Calculated properties

Task: estimate the r2SCAN+rVV10 result for one Bi atom on free-standing single-layer 1H-MoS2 with a lone substitutional Nb on one Mo position (relaxed adsorption geometry) (remark: this method missed its lab check).
Answer: distance of the atom from the monolayer mid-plane 4.06 Å

Q: What does r2SCAN+rVV10 give for one Fe atom on free-standing graphene with a divacancy (at the transition state for passing through)?
A: The distance of the atom from the monolayer mid-plane is 0.00 Å, the Bader charge on the Fe atom is 1.33 e, the d_min(Fe–C) is 1.92 Å and the E_def(sheet) is 2.87 eV.

Task: estimate the r2SCAN+rVV10 result for lone lead atom on a free-standing one-layer 1T-ZrS2 membrane with two S vacancies, one in each face and as near each other as possible (at the top of the penetration barrier).
Answer: distance of the atom from the monolayer mid-plane 0.00 Å, Bader charge on the Pb atom -0.46 e, d_min(Pb–Zr) 2.72 Å and E_def(sheet) 1.62 eV

Q: What does rev-vdW-DF2 give for one Y atom on free-standing monolayer 1H-NbS2 with two S vacancies, one in each face and as close as they can be (at the transition state for passing through)?
A: The distance of the atom from the monolayer mid-plane is 1.76 Å, the Bader charge on the Y atom is 1.72 e, the site-projected moment of Y (Hirshfeld scheme) is 0.00 μB, the M_tot is 0 μB, the d_min(Y–S) is 2.67 Å and the d_min(Y–Nb) is 3.14 Å.